First-principles data

## Cs₂TlAs (P2₁/m)
HSE12s results
calculated direct gap Eg,dir: 0.418 eV